Calculations on substitutional Zr on the Ru site in amorphous Ru₇₀Ta₃₀ (unweighted average over sites) with r²SCAN (remark: not checked against measurements; a learned potential made the glass) yield a substitution energy with bulk Zr and bulk Ru as reference states of 0.07 eV.
With PBEsol on HSE06 geometries, we obtain for interstitial H (charge 0; spin moment 1 μB; 2.4 Å into the amorphous GeO2 from the interface; nearest its centre are H at 0.0 Å, O at 1.0 Å and O at 2.2 Å) in a stack of GeO2 on Ge(001) (remark: atoms' shifts narrowly missed their lab check; one small model of the interface; the H stays a proton, with its electrons on the stack's own atoms) an initial-state contribution to the defect-induced O 1s binding-energy shift ΔE_B of an individual atom 3.1 Å from the defect center (algebraically largest of 3 distinct shifts at that distance) of 0.18 eV, a defect-induced initial-state Ge 2p core-level shift for one atom 3.2 Å from the defect center of 0.10 eV, a defect-induced initial-state O 1s core-level shift for one atom 3.4 Å from the defect center of -0.14 eV, a defect-induced initial-state Ge 2p core-level shift for one atom 3.4 Å from the defect center of 0.17 eV, a defect-induced initial-state O 1s core-level shift for one atom 3.6 Å from the defect center of 0.08 eV and a defect-induced Ge 2p core-level binding energy shift (initial-state approximation, single atom at 3.7 Å from the defect centre, lower-valued of 2 groups there) of -0.04 eV.
With HSE06 on r²SCAN geometries, we obtain for an O atom (bonded to 1 Ga and 3 Zn at 1.87 to 2.14 Å) in amorphous ternary oxide containing gallium and zinc in a mole ratio of 1 to 2 (defect-free, melt-quenched sample 5) (remark: such values missed their lab check; a learned potential made the glass) an electric quadrupole coupling constant C_Q of the O-17 nucleus of 2.45 MHz.
With r²SCAN, we obtain for interstitial Ga in amorphous Ir₄₅Ta₅₅ (initial guess: largest voids, structure relaxed, mean across sites) (remark: not checked against measurements; a learned potential made the glass) a solution energy relative to bulk Ga of -0.23 eV and a solution energy at the saddle point of the lowest-barrier hop, relative to bulk Ga of 1.20 eV.
With LAK on r²SCAN geometries, we obtain for an O atom (bonded to 3 Ga; 3.75 Å from the defect) at interstitial H (charge -1; as H on metal; nearest metals Ga at 1.5 Å, Ga at 2.4 Å, Ga at 3.1 Å, Ga at 3.2 Å and Ga at 3.3 Å) in a-Ga₂O₃ (remark: such values missed their lab check; a learned potential made the glass; usually not the lowest form at this charge) an electric quadrupole coupling constant C_Q of the O-17 nucleus of 4.93 MHz.
Calculations on splitting of chemisorbed SiBr₂N(CH₃)₂ into adsorbed SiBrN(CH₃)₂ and a bromine adatom on Si-terminated Mo₅Si₃(110) with r²SCAN+rVV10//rev-vdW-DF2 (remark: not checked against measurements) yield a reaction energy for separately adsorbed reactants and products of -0.73 eV.
Calculations on a C atom (bonded to O and 2 C) of intact adsorbed hexafluoroacetylacetone (enol) on bare In₀.₅Ga₀.₅As (110) substrate (θ = 0.69 nm⁻²) with HSE06 ΔSCF on r²SCAN+rVV10 geometries (remark: its lab check passed, but had no case like this; the alloy is an ordered stand-in; less sure, as electrons probably drifted into a level that the hole pulls down) yield a C 1s core-level binding energy (CLBE, from the surface's pre-adsorption vacuum level, aligned to one measured peak) of 291.09 eV.
Calculations on the reaction AlH(CH₃)₂* → Al(CH₃)₂* + H* on Al-terminated RuAl(100) precovered with 2.5 acac per nm² (1.61 nm² cell, acac: acetylacetonate) with RPBE//rev-vdW-DF2 (remark: the barrier may be too high, as the path starts above the reactants' lowest state; the layer rearranges into a higher form than its reference, and a lower one may exist; the clean surface's cell may differ in width) yield a TS energy shift, covered minus clean surface, gas-referenced of 1.35 eV.
With r²SCAN+rVV10, we obtain for the band of the bend of CH bonded to two C (mixed with the C-C stretch of CH bonded to two C; the 4th highest in wavenumber of 6 such; one mode per cell) at the reacting site after the step RuCp2 → Ru(C5H5)* + C5H5* on pristine Al(111) slab (1.1 nm² supercell) (remark: not checked against measurements; the product may have lower forms) a surface-normal component of the infrared intensity per cell of 0.1 km/mol.
Calculations on a Zn atom (bonded to 4 O; 3.95 Å from the defect) at interstitial H (charge -1; as a hydroxyl; nearest metals In at 2.6 Å, In at 2.6 Å, Ga at 2.7 Å, Ga at 2.8 Å and Ga at 3.0 Å) in amorphous phase of In-Ga-Zn-O with 1:2:1 cation stoichiometry with r²SCAN (remark: not checked against measurements; a learned potential made the glass; metals trap two of the electrons, and in HSE06 such forms are almost never as stable as charge +1; includes a lasting rearrangement of the glass; without the cell's charged background, about 0.2 eV higher per unit of positive charge; with the core hole its sign may differ) yield an initial-state Zn 1s binding energy relative to the average for zinc in the defect-free film of -0.39 eV and a defect-induced initial-state shift in the Zn 1s binding energy of the same atom of -0.63 eV.
Calculations on the band of the skeletal bend at C bonded to O, two Ru and W (mixed with the W-C stretch of C bonded to O and W; the 2nd highest in wavenumber of 3 such; one mode per cell) at the reacting site after the step W(CO)6 → W(CO)5* + CO* on pristine Ru(0001) slab (1.0 nm² supercell) with GGA-PBEsol (remark: such values missed their lab check in r2SCAN+rVV10; the product may have lower forms) yield a harmonic frequency ω of 389 1/cm.
Calculations on solid Bi(C7H14NS2)3 (C7H14NS2 has SMILES CCCCN(CC)C(=S)[S-]) (crystalline molecular solid, P1̄ symmetry, primitive-cell Z = 2) with r²SCAN-D4//rev-vdW-DF2 (remark: the same calculation in rev-vdW-DF2 missed its lab check on differences between like compounds; melting and decomposition are ignored; this method overstates metal-organics' vapor pressures, on average over tenfold; a very soft mode may overstate the entropy and pressure) yield a log₁₀(P_sat/Pa) at 25 °C of -17.6, a log₁₀(P_sat/Pa) at 350 °C of 3.2, a log₁₀(P_sat/Pa) at 400 °C of 4.6, a log₁₀(P_sat/Pa) at 450 °C of 5.7 and a temperature giving 1 Torr saturation vapor pressure over the solid of 591 K.
Calculations on the gas-phase protolysis TaH3Cp2 + HI → TaH2Cp2I + H2 with ωB97X-D3(BJ) yield an internuclear separation of the reacting Ta–H bond in the first reactant of 1.77 Å, a Mayer bond order of the reacting Ta-H bond in the first reactant of 0.92, a q_Hirshfeld(Ta) in the first reactant of 0.25 e, a length of the reacting H–I bond in the second reactant of 1.61 Å and a Mayer bond order (MBO) of the reactive H–I bond in the second reactant of 0.99.
Calculations on the band of the antisymmetric deformation of CH3 bonded to Si (6 modes per cell) at the reacting site before the step O-H* + HfCl4 → O-HfCl3* + HCl on trimethylsilylated α-cristobalite SiO₂(101) (2.4 OSiMe3/nm², 2.4 OH/nm²) (1.6 nm² supercell) with GGA-PBEsol (remark: not checked against measurements; one of several forms of this termination) yield a surface-normal component of the infrared intensity per cell of 4.9 km/mol.
Calculations on an In atom (with a share of the trapped electrons; neighbours O at 2.18, 2.23, 2.24, 2.29 and 2.47 Å; nearest metal In at 2.87 Å; 3.51 Å from the defect) at interstitial H (charge -1; as a hydroxyl; nearest metals Ga at 2.4 Å, In at 2.5 Å, In at 2.7 Å, In at 2.7 Å and In at 2.8 Å) in amorphous ternary oxide containing indium and gallium in a mole ratio of 2 to 1 with r²SCAN (remark: a learned potential made the glass; metals trap two of the electrons, and in HSE06 such forms are almost never as stable as charge +1) yield an additional s electron count in the atom's sphere compared with its defect-free value of 0.11.
Calculations on gaseous Cu(OMe) (name: methoxocopper) with binary-encounter-Bethe (BEB) theory on G0W0 levels//ωB97X-D3(BJ) (remark: not checked against measurements) yield a total electron-impact ionization cross section at 10 eV of 0.217 Å², a total electron-impact ionization cross section at 12 eV of 0.716 Å², a total electron-impact ionization cross section at 15 eV of 1.65 Å², a total electron-impact ionization cross section at 20 eV of 3.44 Å², a total electron-impact ionization cross section at 30 eV of 5.96 Å² and a total electron-impact ionization cross section at 50 eV of 8.34 Å².
Calculations on Pt migration by the vacancy mechanism in HfB2 [P6/mmm] (on Hf's site, paired with a vacancy of Hf) with PBEsol on r²SCAN geometries (remark: the same calculation in r2SCAN missed its lab check; may not be converged with the cell's size; an upper bound) yield an E_a for diffusion at constant c_v of 4.54 eV.
With LC-ωPBE-D3(BJ)/SMD//B3LYP-D4 with no outer waters and a literature proton hydration energy, we obtain for the aqueous equilibrium [Ce(C5H7O2)(H2O)6]³⁺ + H2O ⇌ [Ce(C5H7O2)(OH)(H2O)6]²⁺ + H⁺ (ligand, in any protonation state: acetylacetonate) (remark: the same calculation in ωB97M-V/SMD missed its lab check; the method's mean absolute error on like measurements is 4.1 log units) a pK_a at 25 °C of 0.7.
With PBEsol on HSE06 geometries, we obtain for the (Zr_In–Oᵢ) defect complex in cubic indium sesquioxide (charge 0, spin 1/2, on the In site with 6 O at a mean 2.19 Å, about C1 symmetry, nucleus: In with 6 O at 2.10 to 2.23 Å, 2.1 Å from the atom with the most spin) (remark: this charge is never the stable one) an indium-115 quadrupole coupling constant eQV_zz/h of 183 MHz and a N↑ − N↓ in the atom's Voronoi cell of -0.003 electrons.
With r²SCAN, we obtain for O interstitial defect in amorphous InGaZnO₄ (charge -2, as an oxide ion, with O bonded to Zn at 1.90 Å, Ga at 1.91 Å, Ga at 1.97 Å) (remark: a learned potential made the glass) a highest harmonic wavenumber of the defect with the host atoms frozen of 600 1/cm.
With HSE06 on r²SCAN+rVV10 geometries, we obtain for Pca2₁ ZrO₂ with 6.25% Nd on cation sites, compensated by vacancies on 1.56% of O sites ((001) growth plane, -2% biaxial strain, disorder represented by a single quasi-random Zr₃₀Nd₂O₆₃ supercell) (remark: not checked against measurements; 4f levels left out) a calculated band gap (counting any defect levels) of 4.88 eV.
With r²SCAN, we obtain for an O atom (bonded to 1 In and 3 Zn; 3.05 Å from the defect) at an O vacancy holding one H (charge -1; as H on metal; the missing O was bonded to 1 In and 3 Zn; nearest metals Zn at 2.0 Å, Zn at 2.2 Å, In at 2.2 Å, Zn at 2.4 Å and Zn at 3.2 Å) in amorphous In-Ga-Zn oxide (In:Ga:Zn = 2:1:3) (remark: not checked against measurements; a learned potential made the glass; it may ionize in a larger cell; metals trap two of the electrons, and in HSE06 such forms are almost never as stable as charge +1; without the cell's charged background, about 0.2 eV higher per unit of positive charge; with the core hole its sign may differ) an initial-state O 1s binding energy relative to the average for oxygen in the defect-free film of -0.15 eV and a defect-induced initial-state shift in the O 1s binding energy of the same atom of 0.15 eV.
With GGA-PBEsol, we obtain for interfacial diffusion of Ru along the Ti-terminated Rh(111)–TiN(111) coincidence boundary (16:13 coincidence cell, rotation angle 13.9°, TiN strained by -0.4% and -0.4%) (remark: the same calculation in r2SCAN missed its lab check; an idealized interface; metastable, as the host can rebuild around the defect; not relaxed in its magnetic state) an activation energy in the easiest direction minus the bulk value of -0.51 eV and an activation energy of the triple product sδD_gb minus that of bulk diffusion (easiest direction) of -0.44 eV.
With HSE06 on r²SCAN+rVV10 geometries, we obtain for a freestanding (100)-oriented antipolar Pbca ZrO₂ thin film with a thickness of 6 cation layers (orientation given for a 10.1 × 5.3 × 5.1 Å bulk cell, each surface carrying 2 adsorbed HF per 27 Å²) (remark: not checked against measurements; the bare film is only metastable; sensitive to the arrangement of H) an ionisation energy change ΔIE from the bare film (bulk band-edge reference, two-face average) of 0.36 eV.
With HSE06 + transition-state theory with r²SCAN prefactors, we obtain for F on O's site in amorphous In-Ga oxide (In:Ga = 1:2) (mean over sites) (remark: a learned potential made the glass; not checked against measurements; a lower hop is often missed; one hop doesn't show how mobile it is) a log10 k_hop for F relocating by its lowest-barrier hop, k in s⁻¹, q = +1, 100 °C of -10.2, a log10 k_hop for F relocating by its lowest-barrier hop, k in s⁻¹, q = +1, 250 °C of -3.5 and a log10 k_hop for F relocating by its lowest-barrier hop, k in s⁻¹, q = +1, 400 °C of 0.2.
With LAK on r²SCAN geometries, we obtain for an H atom (neighbours Zn at 1.58 Å (which has 3 O), Ga at 1.79 Å (4 O); nearest O at 2.39 and 2.56 Å) at an O vacancy with one H 3.1 Å away (charge 0; as H on metal; the missing O was bonded to 1 In, 1 Ga and 2 Zn; the metals nearest to the vacant site are Zn at 1.9 Å, In at 2.2 Å, In at 2.4 Å, Ga at 2.7 Å and Ga at 3.4 Å) in amorphous phase of In-Ga-Zn-O with 4:2:3 cation stoichiometry (remark: a learned potential made the glass; it may ionize in a larger cell; this form is never the stable one in HSE06) a site-projected s spin magnetisation (PAW sphere) of 0.005 electrons.
Calculations on a short-circuited W(110)/HfO₂(001)/W(110) capacitor with a polar Pca2_1 film (8 cation planes thick, bcc W strained to fit the film, abrupt single-domain model, polarization counted from cubic fluorite, with 1/2 O removed for each outermost cation at its top interface, polarized toward the top interface) with r²SCAN+rVV10 (remark: not checked against measurements) yield a zero-field surface-normal polarization of the local structure at mid-thickness (cubic fluorite taken as P = 0) of 52.1 μC/cm2, an electric flux density at the center of the film of 51.5 μC/cm2, an out-of-plane strain at the film centre with respect to bulk constrained to the same in-plane lattice of 0.0 % and a bulk value of the average out-of-plane cation–anion polar shift of 0.29 Å.
Calculations on Ga_P in zinc blende indium(III) phosphide (charge -1, spin 1/2, about C1 symmetry, nucleus: P with 4 In at 2.55 to 2.62 Å, 4.09 Å from the atom with the most spin) with HSE (remark: the isotropic part lacks core polarization) yield a smallest-magnitude principal value of the ³¹P hyperfine tensor of 60.4 MHz, a ³¹P A-tensor principal component of second-largest magnitude of 61.6 MHz and a largest-magnitude eigenvalue of A(³¹P) of 113 MHz.
With a mean-field microkinetic model on RPBE//rev-vdW-DF2 (worse than guessing on published processes), we obtain for thermal ALD of MoSi₂ on Mo/Si-terminated tetragonal MoSi₂(110) from Mo(CO)₆, then SiHCl₃, then H₂ (doses: 10 Pa for 2 s then 100 Pa for 10 s then 100 Pa for 10 s, with 5 s purges) (remark: this model missed its lab check; growth from the precursor alone may be false; the model has no sink for the precursor's carbon, so any that stays limits growth; some by-products' volatility is assumed; no growth of MoSi2; that may be false, as this functional puts deposition too far uphill) a net growth per cycle (GPC) of Mo at 100 °C of 0.00 atoms/nm², a net growth per cycle (GPC) of Si at 100 °C of 0.00 atoms/nm², a net growth per cycle (GPC) of Mo at 200 °C of 0.00 atoms/nm², a net growth per cycle (GPC) of Si at 200 °C of 0.00 atoms/nm², a net growth per cycle (GPC) of Mo at 300 °C of 0.00 atoms/nm² and a net growth per cycle (GPC) of Si at 300 °C of 0.00 atoms/nm².
Calculations on the aqueous equilibrium [Pt(H2O)4]²⁺ + I⁻ ⇌ [PtI(H2O)3]⁺ + H2O with ωB97M-V/SMD//B3LYP-D4 with 12 explicit outer waters plus a DLPNO-CCSD(T) correction found without them (remark: the same calculation in ωB97M-V/SMD missed its lab check; the method's mean absolute error on like measurements is 2.3 log units) yield a base-10 logarithm of the binding constant K at 25 °C of 9.5.
With RPBE ΔSCF on r²SCAN+rVV10 geometries, we obtain for a Cl atom (in Cl2Ga; bonded to Ga, and to Si of the surface) of reacted GaCl3 (split into Cl2Ga (on Co and Si) and Cl (on Co and Si)) on bare CoSi2(111), ending in a Si-Co-Si trilayer (coverage 0.91 per nm²) (remark: its lab check passed, but had no case like this; other products may be lower) a Cl 2p3/2 BE (vs. E_F, one-point calibration to experiment) of 198.71 eV.
With DD-RSH-CAM, we obtain for Bi_Nb in ferroelectric LN a shortest Bi–O bond length, q = +4 of 1.97 Å, a Bi displacement from the ideal lattice site, charge state +4 of 0.19 Å, a shortest Bi–O bond length, q = 0 of 2.01 Å, a Bi displacement from the ideal lattice site, charge state 0 of 0.09 Å, a shortest Bi–O bond length, q = -2 of 2.19 Å and a Bi displacement from the ideal lattice site, charge state -2 of 0.01 Å.